First-principles data

compound  space group  method  result
CaIrCuSi$_2$  I$\bar{4}$m2  r2SCAN  permittivity at 633 nm (ε1) -8.7; permittivity at 633 nm (ε2) 7.8
Zn2InGa2  P4/mbm  r2SCAN  formation energy 0.13 eV per atom
Ba3NiIr2O9  P63/mmc  r2SCAN+U  electrons per atom (filled shells, O 2p) 5.0; band centre from the Fermi level (filled shells, O 2p) -3.69 eV
Pd$_2$AsO$_4$  P$\bar{1}$  r2SCAN  states at the Fermi level 0.28 per eV per atom
Tl$_2$ScPuS$_4$  P2/m  r2SCAN+rVV10  largest spin moment within a sphere 4.67 μB
Sc$_5$Pt$_4$Ge$_6$  Immm  r2SCAN  mean Bader charge (Sc) 1.59 e; mean Bader charge (Pt) -1.20 e; mean Bader charge (Ge) -0.52 e
Hf$_2$GaBi$_3$  P$\bar{4}$m2  r2SCAN  elastic constant (C11) 142 GPa; elastic constant (C12) 64.0 GPa; elastic constant (C13) 50.6 GPa; elastic constant (C33) 164 GPa; elastic constant (C44) 45.1 GPa; elastic constant (C66) 81.6 GPa
C$_5$H$_8$CuO$_5$  P2$_1$/c  r2SCAN+rVV10  hole mass within layers 47 m_e; hole density of states mass 12 m_e; effective density of valence states at 300 K 1e+21 per cm³; distance to the next valence band of its spin 0.00 eV; distance to the valence top of the other spin 0.06 eV
Ni3In2S2  R-3m  r2SCAN  elastic constant (C11) 141 GPa; elastic constant (C12) 64.9 GPa; elastic constant (C13) 54.6 GPa; elastic constant (C33) 150 GPa; elastic constant (C44) 44.0 GPa; elastic constant (C14) -12.2 GPa
ZrNi2B2  Cmc21  r2SCAN  nearest neighbours (B–B) 1.78 Å; nearest neighbours (Ni–B) 2.06 Å; nearest neighbours (Zr–B) 2.57 Å
Sc$_2$ZnGa$_3$  P3m1  r2SCAN  bulk modulus 91 GPa
Sr$_4$CoRe$_2$O$_{12}$  R$\bar{3}$m  r2SCAN+U  density 6.80 g/cm³
C14H18N4O12Zn  P-1  r2SCAN+rVV10  volume 8.9 Å³ per atom
CoRhAs$_6$  C2/m  r2SCAN  elastic constant (C44) 83.4 GPa; elastic constant (C55) 98.7 GPa; elastic constant (C66) 81.8 GPa; elastic constant (C15) 7.1 GPa; elastic constant (C25) -0.1 GPa; elastic constant (C35) -7.2 GPa
Y3Pd2Ag  P4/mmm  r2SCAN  volume 22.2 Å³ per atom
K$_4$AgBr$_5$  I4  r2SCAN+rVV10  electron effective mass 0.42 electron masses